DFT results

atomic S adsorbed on Si0.5Ge0.5(100)-(2×1), with one H on each dimer atom (areal density of adsorbates: 0.82 nm⁻²) was studied in r²SCAN+rVV10 (remark: one random arrangement of the alloy; a bond of the surface opens), where its minimum S-Ge distance between adsorbate S and surface Ge equals 2.26 Å and its minimum S-Si distance between adsorbate S and surface Si equals 2.15 Å.
the gas-phase protolysis SiH2Cl2 + CH3CH(CH3)OH → SiHCl2OCH(CH3)2 + H2 was studied in CCSD(T)//ωB97X-D3(BJ), where its ΔH of reaction at 298 K equals -112.2 kJ/mol.
the reactant complex of the gas-phase abstraction Ir(MeCp)(chd) + Cl → Ir(cyclo[C(CH2)CHCHCHCH])(chd) + HCl (doublet; chd: 1,3-cyclohexadiene) was studied in ωB97X-D3(BJ), where its entropy relative to the separated reactants at 298 K and 1 bar equals -117.5 J/(mol K), its length of the additional Ir-Cl bond between the two reactants equals 2.46 Å, its bond order (Mayer) of the additional Ir···Cl bonding interaction between the reactants equals 0.69, its sum of Hirshfeld charges on the atoms of the first reactant equals 0.33 e and its net spin population on the first reactant fragment equals 0.88.
Within r²SCAN-D4//ωB97X-D3(BJ), the gas-phase DEA reaction MnI(CO)4 + e⁻ → Mn(CO)4 + I⁻ (remark: not checked against measurements; a ground state's spin is unsure) is found to have a thermochemical reaction threshold ΔE(0 K) of -0.22 eV.
Within ωB97X-D3(BJ), gaseous SiCpCl (name: chloro(cyclopentadienyl)silicon) is found to have a ZPE of 2.346 eV.
Within r²SCAN+rVV10, the reaction AlCl3 → AlCl2* + Cl* at a full inhibitor layer of (dimethylamino)trimethylsilane (bound by SiMe3(NMe2) → SiC5H14N* + ½ H2; 1.9 per nm²), less one molecule per cell, on bare Ru(0001) (1.57 nm² cell) (remark: not checked against measurements; an unconfirmed saddle) is found to have a transition-state energy relative to the separated reactants of -2.89 eV, a surface reaction barrier starting from the adsorbed state of 0.06 eV and an increase in TS energy caused by the inhibitor, relative to the uninhibited surface, each at its best site of -0.27 eV.
Yb-doped polar orthorhombic ZrO2 (Pca2₁) with Yb on 12.5% of cation sites and charge-compensating vacancies on 3.12% of O sites (zero pressure, single Zr28Yb4O62 SQS realization, uniform (no nucleation or domain walls) switching through the tetragonal phase) was studied in r²SCAN+rVV10 (remark: not checked against measurements), where its energy of the switched state referenced to the as-built state, dopants staying on the same sites equals 0.4 meV per formula unit and its half of the polarisation reversal 2P_s along the c-axis equals 36.0 μC cm⁻².
the dissociation of rearranged MoO2H2⁺ into Mo(O)H2 and O⁺ in the gas phase was studied in ωB97M-V//ωB97X-D3(BJ) (remark: not checked against measurements), where its fragmentation energy at 0 K equals 11.61 eV.
A zinc interstitial defect in tetragonal PbTiO3 (space group P4mm) was studied in hybrid DFT (HSE06) (remark: a lower state may be missing; this method missed its lab check on levels), where its PL FWHM (300 K, hole capture, initial charge +1) equals 0.67 eV.
A rhodium interstitial defect in β-Si3N4 (lowest-energy configuration for each charge state) was studied in hybrid DFT (HSE06) (remark: not checked against measurements), where its lowest eigenvalue of the elastic dipole tensor in charge state -1, with the Fermi level at the VBM (positive for lattice expansion) equals -0.9 eV, its median eigenvalue of Pij for q = -1 and EF = Ev (positive = lattice expansion) equals 0.9 eV and its largest elastic dipole eigenvalue at charge -1, Fermi energy at the valence-band maximum (positive if the lattice expands) equals 13.0 eV.
Within HISS + transition-state theory with a kT/h prefactor, oxygen vacancy near the a-HfO2/a-InGaZn4O7 interface (1.8 Å into the amorphous HfO2 from interface 2, total charge +2, reaction: H in the O vacancy + H on a nearby anion → the vacancy + H2) (remark: one path at one site in one model; not checked against measurements) is found to have a log10 of the zero-point-energy-corrected forward reaction frequency in Hz (s⁻¹) at 125 °C of -0.7 and a log10 of the zero-point-energy-corrected forward reaction frequency in Hz (s⁻¹) at 400 °C of 5.1.
the gas-phase oxidative addition MoCp(CO)(NO) + CH3OH → MoH(CH3O)Cp(CO)(NO) was studied in ωB97X-D3(BJ) (ωB97X-V for some structures), where its entropy of activation at 298 K and 1 bar (singlet pathway, from separated reactants) equals -175.5 J/(mol K) and its ΔZPE‡ (singlet, relative to separated reactants) equals -6.4 kJ/mol.
a parallel bilayer of BN sliding from Ab Bc to Ab Ca stacking (under a vertical pressure of 0.5 GPa, sites lettered from the bottom, anions in capitals) was studied in rev-vdW-DF2 (remark: the same calculation in r2SCAN+rVV10 missed its lab check; sensitive to the choice of valence shells), where its shear domain wall thickness in the FK model equals 6.46 nm.
Within transition-state theory on r²SCAN+rVV10, one HCl molecule in porous low-k organosilicate glass (SiCOH) with two methyl groups per three Si atoms (simulated as Si27C18O45H54) (at the limiting aperture of a single model cell, centered 2.63 Å from the closest atom of the undeformed glass, with a nearest contact of 2.56 Å from diffusant H to network O) (remark: not checked against measurements; the glass is a bond-switching model; a lower path may be missing; uncertain by an order of magnitude or more; a real film may be far more permeable) is found to have a log₁₀[P/(mol m⁻¹ s⁻¹ Pa⁻¹)] (that cell, dilute gas, 200 °C) of -11.7 and a log₁₀[P/(mol m⁻¹ s⁻¹ Pa⁻¹)] (that cell, dilute gas, 400 °C) of -12.1.
CH3CH adsorbed on N-terminated ε-TaN(10-11) was studied in optB88-vdW//rev-vdW-DF2 (remark: the same calculation in rev-vdW-DF2 missed its lab check), where its formation energy referenced to gas-phase CH4 and H2 equals 0.53 eV.
a free pair of neutral yttrium and antimony atoms (μ < 0 if Sb is δ−, lowest-energy electronic solution found) was studied in scalar-relativistic r²SCAN, where its dipole moment μ at an interatomic distance of 2.2 Å equals -5.27 D and its dipole moment μ at an interatomic distance of 2.4 Å equals -6.34 D.
The reaction InMe3 → C3H8In* + H* (by C-H scission, with the H going to the surface's N; InMe3 = trimethylindium) on clean TiN (100) facet (1.16 nm² periodic slab model) was studied in optB88-vdW//r²SCAN+rVV10 (remark: not checked against measurements), where its ΔE, separated reactants → adsorbed products equals 0.00 eV.
cleavage of the MoOCl–I bond in gas-phase MoOClI was studied in r²SCAN-D4//ωB97X-D3(BJ) (remark: not checked against measurements), where its bond dissociation energy (BDE) at 0 K equals 3.13 eV.
Within DFT (r2SCAN), a boron interstitial defect in rutile SnO2 (space group P42/mnm) (ground-state configuration along the migration path) (remark: not checked against measurements) is found to have a ΔV_rel (q = +3, EF = EV) of 3.7 Å³ and a relaxation volume in charge state +3 with the Fermi level at the conduction band minimum of 29.4 Å³.
the gas-phase dissociation Ge(O)Me⁻ → GeO⁻ + CH3 was studied in ωB97M-V//ωB97X-D3(BJ) (remark: not checked against measurements), where its fragmentation energy at 0 K equals 2.40 eV.
Within transition-state theory on r²SCAN+rVV10, the reaction HfCp(NMe2)3 → C11H22HfN3* + H* (by C-H scission; HfCp(NMe2)3 = (cyclopentadienyl)tris(dimethylamido)hafnium) at a full inhibitor layer of butanoic acid (bound by nPrCOOH → C4H7O* + O* + ½ H2; 4.0 per nm²) on bare W(110) surface (in-plane cell area 1.48 nm², pressure of the gas 10 Pa) (remark: not checked against measurements; a product has no bond to the surface, and might desorb; assumes that the H is carried off; with estimated vibrations) is found to have a base-10 logarithm of the per-site net rate in s⁻¹ at 150 °C, assuming no competing reactions of -5.2, a base-10 logarithm of the per-site net rate in s⁻¹ at 250 °C, assuming no competing reactions of -5.6 and a base-10 logarithm of the per-site net rate in s⁻¹ at 350 °C, assuming no competing reactions of -5.8.
Within r²SCAN+rVV10, a 3-atom Pd cluster on Ta(110) (lowest form found, unreacted with the surface) (remark: this method missed its lab check) is found to have an Eb/n relative to isolated adatoms (positive = attractive) of 0.03 eV, an energy to remove one atom from the cluster as an isolated adatom of 0.07 eV and an Eb = (E_slab + n E_atom − E_cluster/slab)/n of 5.49 eV.
CCH2CH2CCCHCHC* → CCH2CH2C* + CCHCHC* on Ir(111) precovered with 5.8 O atoms/nm² (periodic surface cell of 1.03 square nanometres) was studied in rev-vdW-DF2 (remark: the barrier may be too high, as the path starts above the reactants' lowest state; the layer rearranges into a higher form than its reference, and a lower one may exist), where its C–C distance at the transition state (breaking bond) equals 1.94 Å, its magnitude of the TS imaginary frequency with the slab atoms held fixed equals 531 1/cm, its q_Bader(ads) at the TS equals -0.80 e and its E_ZPE(TS) − E_ZPE(IS) equals -0.11 eV.
Within TASK, V_O near the interface of SiO2 and Si3N4, with SiO2 on top (distance to interface 2 = 2.6 Å, in a-SiO2, Si coordination number 2) (remark: one site in one model; not converged with the cell's size; the same calculation in HSE06 missed its lab check) is found to have a U_eff (q = +1) of -1.09 eV.
Within ωB97M-V//ωB97X-D3(BJ), the gas-phase dissociative electron attachment e⁻ + Mo(NtBu)H → MoH + NtBu⁻ (remark: not checked against measurements) is found to have a thermochemical reaction threshold ΔE(0 K) of 3.70 eV.
the elementary step *PtCl2(CO)2 + *SiI3 → *PtCl(CO)2 + *SiClI3 on the Si-terminated (011) surface of PtSi (b < a < c setting) was studied in rev-vdW-DF2 (remark: this method puts whole depositions too far uphill; a pose with a barely broken bond is lower; a bond is so stretched that an adsorbate may be little more than its pieces), where its reaction energy relative to isolated adsorbed species, without coadsorbate interactions equals 0.32 eV.
Within detailed balance with unit sticking on RPBE//rev-vdW-DF2, CH3NH2 on Si-terminated hexagonal MoSi2(10-11) (remark: the same calculation in rev-vdW-DF2 missed its lab check on binding energies) is found to have a log10 of the thermal desorption rate constant k_des in s⁻¹ at 200 °C of 11.3, a log10 of the thermal desorption rate constant k_des in s⁻¹ at 300 °C of 12.2 and a log10 of the thermal desorption rate constant k_des in s⁻¹ at 400 °C of 12.9.
Within HSE06 ΔSCF on r²SCAN+rVV10 geometries, a Ga atom (bonded to 3 F, and to O of the surface) of intact adsorbed GaF3 on α-cristobalite SiO2(101) surface with 4.9 single silanol groups per nm² (adsorbed at an areal density of 0.61/nm²) (remark: not checked against measurements) is found to have a Ga 2p3/2 XPS peak shift in binding energy, referenced to Ga with 3 bonded F neighbours in GaF3 vapour of -2.23 eV.
Within rev-vdW-DF2, the reaction Ta(CH3)3Cl2(g) + 5 Al(CH3)3(g) → Al3Ta(s) + 3/2 Al(CH3)2Cl(g) + 1/2 AlCl(g) + 15 CH3(g) (remark: this method missed its lab check, putting depositions too far uphill) is found to have a ΔE_rxn (electronic) of 25.12 eV, a thermodynamic driving force as ΔG of reaction at 200 °C, each gas at 1 bar of 16.90 eV, a thermodynamic driving force as ΔG of reaction at 300 °C, each gas at 1 bar of 15.45 eV and a thermodynamic driving force as ΔG of reaction at 400 °C, each gas at 1 bar of 14.03 eV.
Within RPBE-D3//r²SCAN+rVV10, NH2 on hydroxylated β-Ga2O3(010) carrying 5.8 on-top and 5.8 bridging OH groups per square nanometre (coverage 0.73 × 10¹⁴ cm⁻², molecular state) (remark: not checked against measurements) is found to have an E_slab+ads − E_slab − E_ads,free of -0.70 eV.
atomic O adsorbed on 4H-SiC(000-1), with one H on each top C atom (coverage 1.02 per nm², reacted: OH (with H from the surface, on C)) was studied in ωB97M-V//r²SCAN+rVV10 (remark: not checked against measurements; other products may be lower), where its reactive adsorption energy from the gas (negative if exothermic) equals -3.86 eV.
Within transition-state theory on r²SCAN+rVV10 (no better than guessing on published processes), the initial uptake of dichlorobis(cyclopentadienyl)hafnium after the inhibitor (dimethylamino)trimethylsilane (100 Pa; a layer with a one-molecule gap in each cell wherever it stays) on clean Cu(111) compared with amorphous HfO2 with an OH density of 6.7 nm⁻² (p_precursor = 10 Pa) (remark: this method missed its lab check on sticking probabilities; first steps on ideal surfaces, not a film's selectivity; one patch of a glass that a learned potential made; the limits are for a further step that takes 1 s or no time; this approach missed its lab check on selectivity; uptake on Cu(111) may be too high; uptake on HfO2 is rough) is found to have a lower bound on the uptake rate on Cu(111) relative to that on HfO2 at 150 °C, as log10 of 6.3, a lower bound on the uptake rate on Cu(111) relative to that on HfO2 at 250 °C, as log10 of 3.1, a log10(uptake rate on Cu(111) / uptake rate on HfO2) at 150 °C, upper limit of 9.4 and a log10(uptake rate on Cu(111) / uptake rate on HfO2) at 250 °C, upper limit of 8.4.